Computed values

DFT-r2SCAN run on chalcopyrite beryllium silicon nitride (102) finished: surface energy per unit area = 2.86 J m-2
DFT-r2SCAN run on cubic Ca6CBi2O (331) in Fm-3m, no. 225 (remark: may be polar) finished: surface energy per unit area = 0.90 J m-2
DFT-r2SCAN run on monoclinic calcium carbonate (11-1) in Cc, no. 9 finished: surface energy per unit area = 0.81 J m-2; vs experimental value: CaCO3 (R-3c): surface energy 0.23 J/m² (single crystal, solid-vapour)
DFT-r2SCAN run on monoclinic ordered MnGe0.5Si0.5 (210) in P2_1, no. 4 finished: surface energy per unit area = 1.38 J m-2
DFT-r2SCAN run on half-Heusler LuNiBi (100), no spin (remark: may be polar) finished: surface energy per unit area = 1.32 J m-2
DFT-r2SCAN run on monoclinic AlBS3 (111) in Cc, no. 9 (remark: may be polar) finished: surface energy per unit area = 0.38 J m-2
DFT-r2SCAN run on ScVCoB6 in Pmma, (211) surface, no spin finished: surface energy per unit area = 2.35 J m-2
DFT-r2SCAN run on monoclinic TbGaF4 (010) in Cm, no. 8 finished: surface energy per unit area = 0.34 J m-2